Computed values

Calculations on copper (111) surface, bare before adsorption, with 6.1 × 10¹⁴ S atoms/cm² adsorbed (periodic surface cell, 0.66 nm² in area) with r2SCAN+rVV10 (remark: this method missed its lab check on level shifts) yield an electronic work function of 6.01 eV and a change in surface work function compared with the surface before modification of 1.07 eV. With rev-vdW-DF2, we obtain for an adlayer of tmeda on Co(0001) (1.33 nm² cell, tmeda: tetramethylethylenediamine) a work function at a coverage of 3.0 per nm² of 2.82 eV and an average QTAIM (Bader) charge per adsorbate at 3.0 nm⁻² of -0.02 e. Calculations on a free-standing [110] NW (diameter 1.01 nm) of cobalt disilicide (Fm-3m, #225) (24 atoms per unit cell, composition Co8Si16) with DFT (r2SCAN) (remark: this method missed its lab check on elements' work functions; magnetic here, unlike the bulk, perhaps spuriously) yield an electron work function of 4.75 eV. Calculations on an Ir(100) substrate with a pseudomorphic Cu coating (3 ML film) with r2SCAN+rVV10 yield a work function, φ of 4.55 eV, a minimum first-layer–substrate Ir distance of 2.62 Å, a Bader charge per atom in the first layer of 0.15 e, an absolute Hirshfeld spin moment per atom of the top layer of 0.00 μ_B and a d-band center of the topmost atomic layer (EF = 0) of -2.31 eV. Calculations on a free-standing 0.64 nm thick (100) film of TiN (Fm-3m) (3 atomic layers) with PBEsol on rescaled r2SCAN geometries (remark: this method missed its lab check on elements' work functions) yield an electron work function of 2.95 eV. With rev-vdW-DF2, we obtain for SiCl/PtSi(011), Si-terminated (axes b < a < c) (slab area 1.58 × 10⁻¹⁴ cm² per cell) (remark: lies above a mixture of thinner and denser layers in rev-vdW-DF2) a work function at a coverage of 5.1 per nm² of 5.37 eV and an average QTAIM (Bader) charge per adsorbate at 5.1 nm⁻² of 0.27 e. With rev-vdW-DF2, we obtain for Cl adlayer on the Al-terminated Al3Ti(110) surface (slab area 1.4 × 10⁻¹⁴ cm² per cell) (remark: the surface itself rearranges; may be far too high, as forms that rebuild the surface were set aside) a work function at a coverage of 10.0 per nm² of 5.12 eV, an average QTAIM (Bader) charge per adsorbate at 10.0 nm⁻² of -0.83 e, a work function at a coverage of 11.4 per nm² of 5.42 eV, an average QTAIM (Bader) charge per adsorbate at 11.4 nm⁻² of -0.84 e, a work function at a coverage of 12.9 per nm² of 5.91 eV and an average QTAIM (Bader) charge per adsorbate at 12.9 nm⁻² of -0.83 e. With rev-vdW-DF2//r2SCAN+rVV10, we obtain for S adsorbed on clean RuAl(110), coverage 12.0 nm⁻² (periodic surface cell, 1.00 nm² in area) (remark: a rebuilt layer, which a real surface needn't reach; r2SCAN+rVV10 missed its lab check on level shifts; r2SCAN+rVV10's magnetism here may be an artefact) an electronic work function of 6.12 eV and a change in surface work function compared with the surface before modification of 1.19 eV. Calculations on the (110) facet of CsCl-type RuSi, Ru/Si-terminated, with adsorbed SiH (slab area 0.97 × 10⁻¹⁴ cm² per cell) with rev-vdW-DF2 yield a work function at a coverage of 1.0 per nm² of 4.89 eV, an average QTAIM (Bader) charge per adsorbate at 1.0 nm⁻² of 0.42 e, a work function at a coverage of 4.1 per nm² of 4.84 eV, an average QTAIM (Bader) charge per adsorbate at 4.1 nm⁻² of 0.16 e, a work function at a coverage of 8.2 per nm² of 4.54 eV and an average QTAIM (Bader) charge per adsorbate at 8.2 nm⁻² of 0.19 e. With DFT (r2SCAN), we obtain for a free-standing [111] NW (diameter 1.07 nm) of nickel monoaluminide (Pm-3m, #221) (38 atoms per unit cell, composition Al19Ni19) (remark: this method missed its lab check on elements' work functions) an electron work function of 4.75 eV. With rev-vdW-DF2, we obtain for the NH2(ads) layer on ZrSi2(021) (Si-term., c < a < b) (slab area 0.92 × 10⁻¹⁴ cm² per cell) (remark: the surface itself rearranges; at best metastable in rev-vdW-DF2; may be far too high, as forms that rebuild the surface were set aside) a work function at a coverage of 15.3 per nm² of 2.39 eV and an average QTAIM (Bader) charge per adsorbate at 15.3 nm⁻² of -0.79 e. With rev-vdW-DF2, we obtain for an adlayer of atomic P on Al-terminated θ-CuAl2(001) (1.46 nm² cell) (remark: lies above a mixture of thinner and denser layers in rev-vdW-DF2) a work function at a coverage of 2.7 per nm² of 5.05 eV and an average QTAIM (Bader) charge per adsorbate at 2.7 nm⁻² of -1.81 e. With r2SCAN+rVV10, we obtain for an Ta(100) substrate with a pseudomorphic Au coating (coverage of 1 monolayer) a work function, φ of 4.98 eV, a minimum first-layer–substrate Ta distance of 2.81 Å, a Bader charge per atom in the first layer of -0.76 e, an absolute Hirshfeld spin moment per atom of the top layer of 0.00 μ_B and a d-band center of the topmost atomic layer (EF = 0) of -4.44 eV. Calculations on an V(100) substrate with a pseudomorphic Re coating (3 ML film) with r2SCAN+rVV10 (remark: the slab's magnetism may be an artefact) yield a work function, φ of 4.65 eV, a minimum first-layer–substrate V distance of 2.54 Å, a Bader charge per atom in the first layer of -0.72 e, an absolute Hirshfeld spin moment per atom of the top layer of 0.00 μ_B and a d-band center of the topmost atomic layer (EF = 0) of -0.83 eV. With RPBE on rescaled r2SCAN geometries, we obtain for a freestanding 1.95-nm-thick (001)-oriented thin film of moly disilicide (I4/mmm, #139) (15 atomic layers thick, Si surface and Mo subsurface layers on each side, 1.29 Å apart before relaxation) (remark: this method missed its lab check on elements' work functions) an electron work function of 4.42 eV. Calculations on molybdenum (110) surface, bare before adsorption, with 7.2 × 10¹⁴ N atoms/cm² adsorbed (periodic surface cell, 0.84 nm² in area) with r2SCAN+rVV10 (remark: this method missed its lab check on level shifts) yield an electronic work function of 5.16 eV and a change in surface work function compared with the surface before modification of 0.50 eV.